First-principles data

trigonal Zn₇CdS₆Se₂ (P3m1), neutral cadmium-on-zinc antisite (Cd_Zn) (site 6 of 7), 48-atom cell, μi = μi(pure element) by PBEsol => formation energy 0.53 eV
tetragonal Ni₄La₂GeSi₃ (P-4m2), neutral vacancy on the nickel sublattice (V_Ni) (site 1 of 3), 30-atom cell, μi = μi(pure element) by HSE06 (remark: doubtful: it includes the strain energy of another functional's geometry) => formation energy 1.69 eV
quadruple perovskite V₄Cu₃AgO₁₂, neutral silver-on-vanadium antisite (Ag_V), 40-atom cell, μi = μi(pure element) by PBEsol => formation energy 7.80 eV
triclinic SnSi₈C (P1), neutral tin self-interstitial (Snᵢ), 30-atom cell, μi = μi(pure element) by LDA (remark: doubtful: it includes the strain energy of another functional's geometry) => formation energy 1.50 eV
trigonal Sn₃Ge₂Si₃ (P3m1), neutral vacancy on the germanium sublattice (V_Ge) (next to 4 Si), 32-atom cell, μi = μi(pure element) by r²SCAN+SOC (remark: doubtful: it includes the strain energy of another functional's geometry) => formation energy 1.72 eV
monoclinic SnSTe (C2), neutral vacancy on the sulfur sublattice (V_S) (site 2 of 2), 24-atom cell, μi = μi(pure element) by PBEsol => formation energy 0.73 eV
monoclinic GeSi₅ (P2/c), neutral silicon-on-germanium antisite (Si_Ge), Ge-rich limit, 48-atom supercell by LAK (remark: doubtful: it includes the strain energy of another functional's geometry) => formation energy -0.15 eV
orthorhombic Ga₆InAs₃Sb₄ (Imm2), neutral vacancy on the antimony sublattice (V_Sb) (site 4 of 4), 28-atom cell, μi = μi(pure element) by AM05 (remark: doubtful: it includes the strain energy of another functional's geometry) => formation energy 2.70 eV